{"compound": "the aqueous cleavage of the Si-N bond of Si(NH2)F2-N(SiH3)2 (a cluster model of silicon nitride) by F⁻ with NH4⁺", "system": "3 further explicit waters, etchant at 1 mol/L, its parts already together, associative path", "method": "LC-ωPBE-D3(BJ)/SMD//B3LYP-D4", "remark": "this method missed its lab check; the vibrations don't confirm a saddle", "Gibbs free energy change at 25 °C from the separated reactants to transition state 1 (Si-F bond-forming step) [kJ/mol]": 31.1}
{"compound": "amorphous InGaZnO4 of low density (4.75 g/cm³)", "system": "O atom (neighbours Zn at 1.82 Å (which has 3 O), In at 2.07 Å (6 O), In at 2.12 Å (5 O)), defect-free, quenched sample 7, 1 eV broadening, energy scale calibrated to ZnO's measured peak", "method": "LAK with a full core hole on r2SCAN geometries", "remark": "such values missed their lab check; a learned potential made the glass", "leading-edge position of the O K-edge XAS at σ_abs = 0.25 Mb [eV]": 530.91, "spectral centroid E_c of the oxygen K-edge absorption in the range 528 to 548 eV [eV]": 538.55, "O K-edge XAS peak position (1st of 3 peaks) [eV]": 533.4, "O K-edge photoabsorption peak location (no. 2 of 3) [eV]": 536.5, "O K-edge XANES peak position (peak 3 of 3) [eV]": 540.7}
{"compound": "SiH2Cl2* → SiHCl2* + H* over Si-terminated NbSi2(10-12) in the presence of 3.9 N(CH3)2 per nm²", "system": "in-plane cell area 1.53 nm²", "method": "harmonic transition-state theory on optB88-vdW//rev-vdW-DF2", "remark": "the same calculation in rev-vdW-DF2 missed its lab check on clean surfaces' barriers; an adsorbed state may be short-lived; it may split as it lands; the surface itself rearranges; the layer rearranges into a higher form than its reference, and a lower one may exist; getting through the layer probably has a higher barrier", "decadic logarithm of the forward rate coefficient in s⁻¹ at 200 °C": 8.7, "decadic logarithm of the forward rate coefficient in s⁻¹ at 300 °C": 9.1, "decadic logarithm of the forward rate coefficient in s⁻¹ at 400 °C": 9.5}
{"compound": "near-interfacial V_O defect with one H atom added, a-HfO2 on a-InGaZnO4", "system": "d_int = 5.7 Å (in a-HfO2, from interface #1)", "method": "HSE06", "remark": "one site in one model; a lower structure may be missing; the passivant doesn't stay bonded at the defect; includes a wider rearrangement of the stack; not checked against measurements", "binding energy (positive if bound) relative to interstitial H 5.6 Å into the amorphous HfO2, Fermi level at the VBM of amorphous InGaZnO4 [eV]": 0.13, "binding energy (positive if bound) relative to interstitial H 5.6 Å into the amorphous HfO2, Fermi level at mid-gap of amorphous InGaZnO4 [eV]": 0.13, "E_bind (> 0 if bound) relative to interstitial H 5.6 Å into amorphous HfO2, E_F at CBM (a-InGaZnO4) [eV]": 0.13}
{"compound": "sapphire (aluminum oxide)", "system": "substitutional Cu on the Al site (CuAl), total spin moment of 1 μB in the +1 charge state and 2 μB in the 0 charge state", "method": "r²SCAN", "remark": "such values missed their lab check", "accepting-mode phonon energy ħΩ for charge state +1, along the +1/0 configuration coordinate [meV]": 57, "lattice relaxation energy in charge state 0, starting from the relaxed structure of charge state +1 [eV]": 0.78, "Huang–Rhys factor on the q = 0 potential energy surface, starting from the q = +1 structure": 9.5, "accepting-mode phonon energy ħΩ for charge state 0, along the +1/0 configuration coordinate [meV]": 65, "FWHM at 0 K of the luminescence from electron capture by a centre of charge +1 [eV]": 0.63}
{"compound": "reaction SiH3CH3* → CH3* + SiH3* on Ni-terminated δ-Ni2Si(100) (axes b < a < c) precovered with 2.9 PF3 per nm²", "system": "in-plane cell area 1.05 nm²", "method": "harmonic transition-state theory on r2SCAN+rVV10//rev-vdW-DF2", "remark": "the same calculation in rev-vdW-DF2 missed its lab check on clean surfaces' barriers; the barrier may be too high, as the path starts above the reactants' lowest state; the layer rearranges into a higher form than its reference, and a lower one may exist", "log10 γ (reaction probability per gas-phase collision with the surface, no blocking by the layer, 300 °C)": -0.4}
{"compound": "the gas-phase ion-pair formation e⁻ + S(NEt2)2 → S(NEt2)⁻ + NEt2⁺ (rearranged) + e⁻", "method": "r2SCAN-D4//ωB97X-D3(BJ)", "remark": "not checked against measurements", "thermochemical threshold E_th(0 K) [eV]": 5.80}
{"compound": "GaAlAs2 (P-4m2) at a substitutional C doping level of 1.4×10²¹/cm³ (12.5% of Ga positions)", "system": "periodically doped ordered alloy, neutral impurities, r2SCAN cell parameters from before doping, excluding SOC", "method": "LAK on r2SCAN geometries", "remark": "not checked against measurements; its carriers are neither clearly free nor bound", "computed average majority-spin in-gap impurity band energy relative to the VBM [eV]": 1.23, "computed energy of the in-gap impurity band bottom in the majority-spin channel with respect to the valence band edge [eV]": 0.66, "computed energy above E_v of the top of the majority-spin impurity band in the band gap [eV]": 1.38, "filling fraction of the dopant-induced majority-spin band in the gap [%]": 87, "proportion of the impurity-induced majority-spin gap states residing on carbon [%]": 21, "total projected weight on C's neighbors of the in-gap impurity states in the majority spin channel [%]": 38}
{"compound": "O at a subsurface interstitial site of the Al/Rh-terminated RhAl(110) surface", "system": "energetically most favourable site 2.15–4.3 Å into the slab, at 1.3 O atoms per square nanometre", "method": "rev-vdW-DF2", "height of the oxygen atom over the uppermost atoms of the pristine surface [Å]": -2.75, "r(O–nearest Al) [Å]": 1.82, "r(O–nearest Rh) [Å]": 2.03, "partial charge on O from Bader analysis [e]": -1.44}
{"compound": "elementary step *CH3CH2CH → *CH3CH2C + *H on tetragonal-phase MoSi2(110) with mixed Mo/Si termination", "method": "harmonic transition-state theory on rev-vdW-DF2", "remark": "this method missed its lab check on barriers", "decadic logarithm of the forward rate coefficient in s⁻¹ at 200 °C": 12.3, "decadic logarithm of the forward rate coefficient in s⁻¹ at 300 °C": 12.5, "decadic logarithm of the forward rate coefficient in s⁻¹ at 400 °C": 12.7, "base-10 logarithm of the per-site reverse rate constant in s⁻¹ at 300 °C and unit coverages": 7.4}
{"compound": "amorphous In-Ga oxide (In:Ga = 1:5)", "system": "Ga atom (with a share of the trapped electrons; neighbours O at 1.93, 1.96 and 2.00 Å; nearest metal Ga at 2.62 Å; 1.3 Å from the defect) at an O vacancy (charge 0; the missing O was bonded to 1 In and 2 Ga; nearest metals Ga at 1.3 Å, Ga at 1.4 Å, In at 2.6 Å, Ga at 3.3 Å and In at 3.7 Å)", "method": "r²SCAN", "remark": "not checked against measurements; a learned potential made the glass; with the core hole its sign may differ", "Ga 1s XPS binding energy shift (initial-state approximation) referenced to the mean of all Ga sites in the defect-free film [eV]": 0.21, "Ga 1s BE shift (initial state only, same atom, defective minus pristine) [eV]": 0.20}
{"compound": "ordered Hf0.5Zr0.5O2", "space_group": "P21", "system": "Ar at an interstitial site (Ar_{i}), chemically ordered alloy, elemental reservoirs (Δμ_i = 0 for all species)", "method": "r2SCAN with HSE06 band edges", "remark": "a lower state may be missing; not checked against measurements", "defect formation energy at mid-gap [eV]": 7.03, "favored charge state for the Fermi level at the gap center [e]": 0.00}
{"compound": "SrF2 (strontium fluoride)", "space_group": "Fm-3m", "system": "fluorite structure, (001)[110] shear, other stress components relaxed", "method": "r²SCAN", "remark": "past the first instability in r2SCAN", "shortest F–F bond length at peak stress among bonds present in the unstrained crystal [Å]": 2.75, "max. F-F interatomic distance at max. stress (zero-strain neighbor list) [Å]": 3.32, "shortest Sr–F bond length at peak stress among bonds present in the unstrained crystal [Å]": 2.37, "maximum Sr–F bond length at peak stress (bonds as defined in the unstrained crystal) [Å]": 2.83}
{"compound": "supported Ru_3 cluster on bare m-WO3(001)", "system": "unreacted with the surface", "method": "r2SCAN+rVV10", "remark": "this method missed its lab check; an atom lies within the surface", "flat-lying to heaped or upright conversion energy [eV]": 0.60}
{"compound": "clean GaN(10-10) surface", "system": "surface N atom (bonded to 3 Ga, and to Si of the adsorbate; 0.1 Å above the adsorbate-free surface's top heavy atom) beside reacted SiH3(NiPr2) (split into C6H16NSi (on Ga and N) and H (on Ga)), adsorbate coverage of 1.01 per nm²", "method": "r2SCAN ΔSCF on r2SCAN+rVV10 geometries", "remark": "its lab check passed, but had no case like this; other products may be lower", "E_B(N 1s) (adsorbate-free surface E_vac = 0, calibrated to one experimental line) [eV]": 402.36, "nitrogen 1s core-electron binding energy shift (ΔCEBE) from the same level in the substrate [eV]": 0.57, "ΔBE_initial(N 1s) vs. substrate peak [eV]": 0.20, "final-state (screening) contribution to the N 1s binding energy shift from the substrate line [eV]": 0.37}
{"compound": "gaseous PtMe2(PMe3)", "system": "name: dimethyl(trimethylphosphine)platinum", "method": "ωB97X-D3(BJ)", "shortest centre–ligand Pt–C bond distance [Å]": 2.005, "maximum centre-to-ligand Pt–C distance [Å]": 2.057, "interatomic distance d(Pt-P) [Å]": 2.283, "C–Pt–C angle [deg]": 91, "smallest C–Pt–P valence angle [deg]": 91, "widest angle at platinum between Pt–C and Pt–P bonds [deg]": 178}
{"compound": "Si2CN4 (silicon carbodiimide nitride)", "space_group": "Aea2", "system": "substitutional Nb on the Si site (NbSi)", "method": "DD-RSH-CAM", "remark": "a further charge may be stable; this method missed its lab check", "max. stable charge state q [e]": 1}
{"compound": "complex of substitutional Sb_B and a neighboring H adatom in an isolated h-BN monolayer", "method": "r2SCAN+rVV10 + spin-orbit coupling", "remark": "such values missed their lab check", "ε(+/0) − E_v [eV]": 1.03, "CTL (+1/0) w.r.t. vacuum [eV]": -5.01, "ε(0/-) − E_v [eV]": 3.91, "CTL (0/-1) w.r.t. vacuum [eV]": -2.13}
{"compound": "zircon (ZrSiO4)", "system": "F-vacancy pair (FO–VZr), charge -3, atom: O with 1 Si at 1.59 Å and 1 Zr at 2.06 Å, 2.2 Å from the defect", "method": "r²SCAN", "ground-state q_Bader(O) [e]": -1.44, "Bader charge difference Δq of O (defective minus pristine crystal) [e]": 0.04}
{"compound": "conversion of [TiO(C3H2O4)(OH)2]²⁻ and C3H4O4 to [Ti(C3H2O4)2(OH)2]²⁻ and H2O in the aqueous phase", "system": "ligand, in any protonation state: malonate", "method": "PBE0-D3(BJ)/SMD//B3LYP-D4 with no outer waters", "remark": "not checked against measurements, and ωB97M-V/SMD's mean absolute error on binding constants is 9.3 log units", "common logarithm of the reaction equilibrium constant at 25 °C": 13.6}
{"compound": "N on As's site with added H near the interface of Al2O3 on As-terminated In0.5Ga0.5As(001)", "system": "in the In0.5Ga0.5As, 3.8 Å away from interface 1 with Al2O3, top (001) face, arsenic termination", "method": "HISS", "remark": "one site in one model; a metastable level in HSE06; includes a wider rearrangement of the stack; the same calculation in HSE06 missed its lab check", "thermodynamic charge-state transition energy (0/-1) from the valence band top of In0.5Ga0.5As [eV]": 0.82}
{"compound": "CH2C(O)CHC(CH)O on Al/Ru-terminated RuAl(110)", "method": "r2SCAN+rVV10//rev-vdW-DF2", "remark": "the same calculation in rev-vdW-DF2 missed its lab check; the slab's lower magnetic state isn't used", "energy of formation from CH4(g), H2O(g) and H2(g) [eV]": 5.33}
{"compound": "C", "space_group": "Fd-3m", "system": "O on C's site next to O on C's site, charge -1, spin 1/2, about Cs symmetry, nucleus: C with 4 C at 1.48 to 1.55 Å, 1.48 Å from the atom with the most spin, mean of 2 alike", "method": "HSE06", "¹³C hyperfine tensor eigenvalue with the smallest absolute value [MHz]": -25.4, "intermediate-magnitude principal value of the ¹³C hyperfine tensor [MHz]": -28.4, "largest-magnitude principal value of the ¹³C hyperfine tensor [MHz]": -29.2, "core-polarization contribution to the ¹³C isotropic hyperfine coupling constant [MHz]": 3.47}
{"compound": "orthorhombic Hf0.5Zr0.5O2(100) on amorphous SiO2", "system": "O atom (bonded to 1 H at 0.96 Å and 1 Si at 1.65 Å with an angle of 115°; bonded to the added H; 1.3 Å into the amorphous SiO2 from the interface) at interstitial H (charge +1; 2.1 Å into the amorphous SiO2 from the interface) in a stack", "method": "r2SCAN ΔSCF on HSE06 geometries", "remark": "atoms' shifts narrowly missed their lab check; one small model of the interface; the alloy is an ordered stand-in", "O 1s core-level shift relative to the same atom in the defect-free structure [eV]": 2.50}